Calculated properties

| Compound | Space group | System | Theory | Remark | Result |
|---|---|---|---|---|---|
| Si–Si scission by aqueous N(CH3)4⁺/OH⁻ in Si(SiH3)2F-SiH3 (Si cluster model) | - | associative reaction path, 1 M etchant as a preformed complex, 3 added explicit waters | PBE0-D3(BJ)/SMD//B3LYP-D4 | this method missed its lab check | free energy of activation ΔG_act (25 °C, max. rise from reactants or any prior minimum) 25.7 kJ mol⁻¹; log10 of the Eyring rate constant per bond (s⁻¹) at 25 °C and 1 M preassociated etchant 8.3 |
| additional iridium atom in the amorphous Y2O3 matrix | - | charge state +2, EF at midgap, averaged over the lowest-energy site of each cell | PBEsol on r²SCAN geometries | not checked against measurements; a learned potential made the glass; the glass settled further in some cells | solution energy relative to bulk Ir 2.06 eV; solution energy relative to a free iridium atom -6.32 eV |
| α-cristobalite SiO2(101) with 4.9 single silanols per nm² | - | reaction O-Ge(OEt)3* + H2O → O-Ge(OH)(OEt)2* + EtOH (co-reactant's ligand exchange; following O-H* + Ge(OEt)4 → O-Ge(OEt)3* + EtOH; the grafted Ge is bonded to one O of the surface), 1.63 nm² cell | r²SCAN+rVV10 | not checked against measurements | adsorption energy prior to reaction (negative values indicate binding) -0.77 eV; final-state energy with the by-product desorbed, referenced to the isolated reactants 0.36 eV; E(separated products) − E(separated reactants) at the best site found 0.14 eV; reaction energy from isolated reactants to adsorbed products (before desorption) -0.54 eV; desorption energy of the gas-phase product 0.90 eV |
| S/NiSi(010) (coverage 10.6 atoms nm⁻², clean starting surface, Pnma cell with b shortest) | - | lateral cell area of 1.13 nm² | r²SCAN+rVV10 | a rebuilt layer, which a real surface needn't reach; the starting surface has a lower form | electronic work function 5.49 eV; work-function difference, modified minus unmodified surface 0.71 eV |
| intermediate species in the vapor-phase ligand exchange of W(CH3)F5 with Al(CH3)3 producing W(CH3)2F4 and Al(CH3)2F | - | singlet, with both the reactant and the product bonds | r²SCAN-D4//ωB97X-D3(BJ) | not checked against measurements | enthalpy minus the summed enthalpies of the isolated reactants, all at 298 K -86.7 kJ mol⁻¹ |
| SiH4* → SiH3* + H* step on Si-terminated TaSi2(10-12) at a CH3O precoverage of 7.9 nm⁻² | - | simulation cell of 1.53 nm² in the surface plane | harmonic transition-state theory on RPBE//rev-vdW-DF2 | the surface itself rearranges; the layer rearranges into a lower form than its reference; an adsorbed state may be short-lived; it may split as it lands; the layer has a lower arrangement that the search missed; counts from the reactant's rearranged layer; the top may be too high, as its layer is in a higher form than the reactant's; the search may have missed a lower arrangement of the layer; may include a further rebuilding of the surface; the reactant is unbound in this method, so this means little | 200 °C forward rate constant, log10(k/s⁻¹) -4.1; 300 °C forward rate constant, log10(k/s⁻¹) -1.7; 400 °C forward rate constant, log10(k/s⁻¹) 0.1 |
| silicon-rich hydrogenated amorphous silicon nitride (SiN:H) with 13% H (modelled as Si52N56H16) | - | one He atom, at one cell's bottleneck, in a ring of 5 Si and 5 N atoms, centred 1.08 Å from the nearest atom of the undisturbed glass, closest contact He to H 1.72 Å | r²SCAN+rVV10 | the glass is a bond-switching model | diffusion jump length λ 5.3 angstrom; largest net host-atom displacement for the hop across the barrier 0.2 angstrom; migration energy Em for that individual jump from its shallower side, computed with coarser settings 0.20 eV; saddle-point energy of that single hop relative to its lower-energy endpoint (lower-precision settings) 1.71 eV |
| orthorhombic Sb2Se3 | Pnma | interstitial Cu | r²SCAN+rVV10 | - | Q_Bader(Cu), q = +3 0.45 e; Q_Bader(Cu), q = +1 0.36 e; Q_Bader(Cu), q = -1 0.29 e |
| complex of H with a Ge dangling bond (three Ge neighbors) in the vicinity of the Ge(001)/SiO2 interface | - | depth in Ge = 1.0 Å, relative to interface 2 | r²SCAN | one site in one model; a lower structure may be missing; not checked against measurements | energy released on trapping interstitial hydrogen from 7.0 Å inside the germanium (positive if bound, Fermi energy at the germanium valence band top) 1.87 eV; binding energy relative to interstitial H at a depth of 7.0 Å in the Ge (positive if bound) with the Fermi level at Ge midgap 1.87 eV; binding energy with respect to the hydrogen interstitial 7.0 Å deep in the germanium (positive when bound) for a Fermi level at the germanium conduction band edge 1.71 eV |
| wurtzite gallium nitride | - | gallium-site tin paired with gallium-site manganese, charge +1, spin 2, about C1 symmetry, nucleus: Ga with 4 N at 1.94 to 1.95 Å, 3.18 Å from the atom with the most spin | DD-PBE0 on HSE06 geometries | the sign means little, as η is near 1 | ⁶⁹Ga quadrupolar coupling constant CQ -4.40 MHz |
| monoclinic ZrO2 | P21/c | Ge on Zr's site next to Ti on Zr's site, charge 0, atom: Ge with 6 O at 1.87 to 2.26 Å, part of the defect | HSE06 ΔSCF on r²SCAN geometries | such values missed their lab check | Ge 2p BE shift referenced to the germanium-on-zirconium defect with charge 0 -0.09 eV |
| β-Ga2O3 | C2/m | Rh on Ga's site, charge +1, spin 1/2, on the Ga site with 6 O at a mean 2.00 Å, about Cs symmetry, nucleus: Ga with 4 O at 1.82 to 1.90 Å, 3.34 Å from the atom with the most spin | r²SCAN on HSE06 geometries | the isotropic part lacks core polarization; in a test radical the isotropic part was over 25% off the all-electron value | isotropic hyperfine parameter a(⁶⁹Ga) 19.3 MHz; dipolar hyperfine coupling T(⁶⁹Ga) (A∥ = A_iso + 2T) 2.84 MHz |
| vacancy on an O site with Cl incorporated, near the interface of SiO2 on Si3N4 | - | 0.2 Å into the a-Si3N4 from interface 1 | HSE06 | one site in one model | net spin magnetic moment in charge state 0 1 μ_B; closest-neighbor bond length of the Cl atom, to Si, charge state 0 2.022 angstrom; intrinsic atomic orbital charge, Cl atom, q = 0 -0.25 e; highest Hirshfeld atomic spin density, on Si, q = 0 0.51 μ_B |
| a-GaZnO (Ga:Zn = 5:1) | - | O atom (bonded to 2 Ga and 1 Zn; 3.25 Å from the defect) at interstitial H (charge -1; as a hydroxyl; nearest metals Ga at 2.3 Å, Ga at 2.4 Å, Ga at 2.4 Å, Zn at 2.7 Å and Ga at 3.1 Å) | r²SCAN | not checked against measurements; a learned potential made the glass; metals trap two of the electrons; includes a lasting rearrangement of the glass; without the cell's charged background, about 0.2 eV higher per unit of positive charge; with the core hole its sign may differ | O 1s XPS binding energy shift (initial-state approximation) referenced to the mean of all O sites in the defect-free film -0.45 eV; initial-state chemical shift of the O 1s XPS binding energy from the same atom's defect-free value 0.17 eV |
| α-Al2O3 (0001) (hydroxylated, bridging OH: 15.3 nm⁻²) | - | C atom (in C6H14AlO2; bonded to H, O and 2 C; one of 2 alike) of the adsorbed product of the step O-H* + Al(OiPr)3 → O-Al(OiPr)2* + iPrOH, θ = 0.73 nm⁻² | r²SCAN on r²SCAN+rVV10 geometries | the product may have lower forms | Q_Bader of C (ground state) 0.60 e; C Bader charge (core-hole state, incl. hole charge) -0.53 e; Bader electrons gained by the adsorbate upon core-hole creation (overestimates the charge transfer) 0.10; spread of initial-state C 1s binding-energy shifts over like sites (maximum minus minimum) 0.27 eV |
| Ru2Al3 intermetallic | I4/mmm | vacancy-assisted rhodium migration, Rh on an Al site next to an Al vacancy, the lowest-energy complex having Rh shifted to Ru's site, μ limits set by elemental references or spontaneous vacancies, other phases excluded | r²SCAN | this method missed its lab check; an upper bound; diffusion in real samples may be far faster | Ru-rich activation energy for diffusion via equilibrium vacancies 2.76 eV; Al-rich activation energy for diffusion via equilibrium vacancies 4.03 eV |